We ran r2SCAN+rVV10 on a single W adatom on W(110) with a 3:1 W:Ge mixed surface layer (remark: this method missed its lab check on metal adatoms; the added element's arrangement is assumed) and found that its atomic adsorption energy with respect to the isolated atom (negative means binding) is -5.925 eV.
When a single Cu adatom on Cu(111) with a 3:1 Cu:Sb mixed surface layer is calculated with r2SCAN+rVV10 (remark: this method missed its lab check on metal adatoms; the added element's arrangement is assumed), the atomic adsorption energy with respect to the isolated atom (negative means binding) is -2.784 eV.
When Pd/Pd(1 ML)/Ru(0001) with the overlayer pseudomorphic, single adatom is calculated with RPBE (remark: the same calculation in r2SCAN+rVV10 missed its lab check on metal adatoms; the added element's arrangement is assumed), the atomic adsorption energy with respect to the isolated atom (negative means binding) is -2.085 eV.
We ran RPBE on a single W adatom on one layer of pseudomorphic W on Mo(110) (remark: the same calculation in r2SCAN+rVV10 missed its lab check on metal adatoms; the added element's arrangement is assumed) and found that its atomic adsorption energy with respect to the isolated atom (negative means binding) is -6.450 eV.